1. LaTiRh₂Al in #119: r2SCAN La 5d projected DOS at the Fermi level (states/eV per La atom) 0.99, La 4f projected DOS at the Fermi level (states/eV per La atom) 0.11, Ti 3d projected DOS at the Fermi level (states/eV per Ti atom) 1.28, Rh 4d projected DOS at the Fermi level (states/eV per Rh atom) 0.39, Al 3p projected DOS at the Fermi level (states/eV per Al atom) 0.60
2. Rb₃KAu₂Bi₂ in #6: r2SCAN+rVV10 EFG tensor eigenvalue V_zz for K -0.107 ×10²¹ V/m², EFG asymmetry (K) 0.18, K NQCC (absolute value) 0.156 MHz, highest-frequency K NQR line 0.078 MHz
3. HfZrPd in P4/nmm: r2SCAN (remark: metallic, and in good metals electrons carry most of the heat) K/G 2.54, v_l 4.43 km/s, transverse sound velocity 2.25 km/s, average speed of sound 2.53 km/s, Debye temperature (Θ_D) 279 K, minimum lattice thermal conductivity κ_min 0.68 W/m·K
4. Y₂Sc₄Al₃N₃ in #15: r2SCAN EFG tensor eigenvalue V_zz for Y 2.60 ×10²¹ V/m², EFG asymmetry (Y) 0.08
5. FePt₂ in #139: r2SCAN bulk elastic modulus 234 GPa
6. Ba₃Tc₂O₇ in #139: r2SCAN volume per atom 14.5 Å3/atom
7. NaTlCaBr₄ in #74: r2SCAN+rVV10 m*_DOS (electrons) 1.6 m_e, effective density of states in the conduction band at 300 K 5e+19 cm^-3, energy of the next conduction band above the lowest one 0.11 eV, hole effective mass m_h* 1.4 m_e, DOS effective mass m*_DOS (holes) 5.6 m_e, 300 K effective density of valence-band states N_V 3.3e+20 cm^-3
8. Lu₁₁Y₅O₂₄ in #5: r2SCAN elastic shear modulus 72.0 GPa, elastic modulus (E) 188 GPa, Poisson ratio 0.30, mass density 8.05 g cm⁻³, bulk modulus under hydrostatic loading 160 GPa, universal anisotropy index A^U 0.10
9. LaYPt4In2 in P-6m2: r2SCAN formation enthalpy -1.04 eV/atom
10. V3SBr6Cl in Cm: r2SCAN+U+rVV10 average net Bader charge per V atom 1.62 e, average net Bader charge per S atom -0.92 e, average net Bader charge per Br atom -0.54 e, average net Bader charge per Cl atom -0.68 e
11. Mn₃Pt₄Cu in #47: r2SCAN modulus of the Mn atomic spin moment with SO coupling 4.02 Bohr magnetons, net spin moment μ_S from a spin-orbit calculation 4.53 μB per formula unit
12. PaPuVO₆ in #163: r2SCAN m*_DOS (electrons) 2.8 m_e, effective density of states in the conduction band at 300 K 1.2e+20 cm^-3, separation between the lowest conduction band and the next one of the same spin 0.00 eV, absolute energy difference between the majority- and minority-spin conduction band edges 1.20 eV, hole effective mass m_h* 6.6 m_e, DOS effective mass m*_DOS (holes) 9.7 m_e
13. Ta₃CoAl₂N in #227: r2SCAN Ta 5d projected DOS at the Fermi level (states/eV per Ta atom) 0.60, Co 3d projected DOS at the Fermi level (states/eV per Co atom) 1.02, Al 3p projected DOS at the Fermi level (states/eV per Al atom) 0.096, N 2p projected DOS at the Fermi level (states/eV per N atom) 0.11
14. Ca₆RhAu₅ in #71: r2SCAN n(Rh 4d) per atom summed over filled states 9.0, band center ε_4d − E_F of occupied Rh states -1.56 eV, n(Au 5d) per atom summed over filled states 9.8, band center ε_5d − E_F of occupied Au states -4.79 eV
15. Ca10V6O25 in P-3: r2SCAN shifted to the HSE06 gap optical absorption edge at 1 μm⁻¹ (direct transitions only) 4.11 eV, calculated absorption threshold measured from the band-gap energy 0.11 eV, optical absorption edge at 10 μm⁻¹ (direct transitions only) 5.54 eV, direct optical absorption coefficient α at λ = 589 nm 0.00 per μm, theoretical maximum power conversion efficiency of a 0.5 μm thick solar cell from direct absorption 0.0 %
16. BaAg₆O₄ in #52: HSE06 calculated band gap 2.08 eV